DFT results

According to transition-state theory on optB88-vdW//r2SCAN+rVV10 (no better than guessing on published processes), the initial uptake of bis(tert-butylimido)bis(dimethylamido)molybdenum after the inhibitor acetylacetone (enol) (100 Pa; a full layer wherever it stays) on bare TiN(100) against amorphous SiO2 terminated by 4.1 OH per nm² (precursor supplied at 10 Pa) (remark: r2SCAN+rVV10 missed its lab check on sticking probabilities; first steps on ideal surfaces, not a film's selectivity; one patch of a glass that a learned potential made; the slab has a lower form; this approach missed its lab check on selectivity; uptake on SiO2 may be too high; uptake on TiN(100) may be too low) has a log10 of the uptake rate ratio, TiN(100) versus SiO2, 150 °C of -50.2, a log10 of the uptake rate ratio, TiN(100) versus SiO2, 250 °C of -42.8 and a log10 of the uptake rate ratio, TiN(100) versus SiO2, 350 °C of -37.7.